{"compound": "CsC2N5", "space_group": "C2/c", "method": "DFT-PBEsol", "compression modulus [GPa]": 12}
{"compound": "TiHf4C2N3", "space_group": "Immm", "method": "SevenNet-l3i5 (machine-learned potential)", "compression modulus [GPa]": 251}
{"compound": "Mg2SeTe", "space_group": "I-42d", "method": "DFT-r2SCAN", "compression modulus [GPa]": 44}
{"compound": "PdPt2B", "space_group": "Cmcm", "method": "MACE-MPA-0 (machine-learned potential)", "compression modulus [GPa]": 213}
{"compound": "Al3TiRh12", "space_group": "Fmm2", "method": "PET-MAD-S 1.6 (machine-learned potential)", "compression modulus [GPa]": 215}
{"compound": "Bi2TiHf3P2", "space_group": "P3m1", "method": "DFT-PBEsol", "compression modulus [GPa]": 120}
{"compound": "Cu2Ni2Co", "space_group": "P-3m1", "method": "PET-OMat-S (machine-learned potential)", "compression modulus [GPa]": 173}
{"compound": "MnZr4", "space_group": "I4/m", "method": "DFT-PBEsol", "compression modulus [GPa]": 108}
{"compound": "Co7Pt6", "space_group": "R-3m", "method": "MACE-MPA-0 (machine-learned potential)", "compression modulus [GPa]": 239}
{"compound": "Be2Si2As3P", "space_group": "C2", "method": "DFT-PBEsol", "compression modulus [GPa]": 86}
{"compound": "Pd9ZnBi2", "space_group": "P4/mmm", "method": "PET-MAD-S 1.6 (machine-learned potential)", "compression modulus [GPa]": 132}
{"compound": "CaNi3PdGa6", "space_group": "Amm2", "method": "DFT-PBEsol", "compression modulus [GPa]": 118}
{"compound": "Zn3HgS4", "space_group": "Amm2", "method": "Stillinger-Weber (force field)", "compression modulus [GPa]": 90}
{"compound": "PbBa2Br3I3", "space_group": "P-62m", "method": "DFT-PBEsol", "compression modulus [GPa]": 33}
{"compound": "PtPdCo2", "space_group": "P-1", "method": "PET-OMat-S (machine-learned potential)", "compression modulus [GPa]": 181}
{"compound": "Rh6Mn2B", "space_group": "Fm-3m", "method": "DFT-PBEsol", "compression modulus [GPa]": 233}
{"compound": "Ti4VIr3", "space_group": "I4/mmm", "method": "PET-OMat-S (machine-learned potential)", "compression modulus [GPa]": 200}
{"compound": "RhSrBaO3", "space_group": "C2/m", "method": "MACE-MPA-0 (machine-learned potential)", "compression modulus [GPa]": 95}
{"compound": "CoHfSi", "space_group": "I4/mmm", "method": "MACE-MPA-0 (machine-learned potential)", "compression modulus [GPa]": 156}
{"compound": "Cs4BeP2", "space_group": "R-3m", "method": "DFT-PBEsol", "compression modulus [GPa]": 16}
{"compound": "InPd2Mg", "space_group": "P4/mmm", "method": "DFT-PBEsol", "compression modulus [GPa]": 126}
{"compound": "CrTi2Si2", "space_group": "P4/mbm", "method": "SevenNet-0 (machine-learned potential)", "compression modulus [GPa]": 168}
{"compound": "Al3GaPSb3", "space_group": "Amm2", "method": "MACE-MPA-0 (machine-learned potential)", "compression modulus [GPa]": 57}
{"compound": "AlTaZrC", "space_group": "P6_3mc", "method": "DFT-PBEsol", "compression modulus [GPa]": 168}
{"compound": "Ca2BiSbO7", "space_group": "Imma", "method": "SevenNet-0 (machine-learned potential)", "compression modulus [GPa]": 117}
{"compound": "Ni3Fe2Mn", "space_group": "P4/mmm", "method": "PET-OMat-S (machine-learned potential)", "compression modulus [GPa]": 154}
{"compound": "In2MgPo4", "space_group": "I-42m", "method": "DFT-PBEsol", "compression modulus [GPa]": 27}
{"compound": "SnRh2Y", "space_group": "P6_3/mmc", "method": "PET-OMAD-S (machine-learned potential)", "compression modulus [GPa]": 127}
{"compound": "CrMoCN", "space_group": "P3m1", "method": "DFT-PBEsol", "compression modulus [GPa]": 367}
{"compound": "Co2Ag", "space_group": "P-3m1", "method": "MACE-MPA-0 (machine-learned potential)", "compression modulus [GPa]": 153}
{"compound": "CaSrO4", "space_group": "C2/m", "method": "DFT-PBEsol", "compression modulus [GPa]": 79}
{"compound": "PdTi2N", "space_group": "P6_3/mmc", "method": "DFT-PBEsol", "compression modulus [GPa]": 205}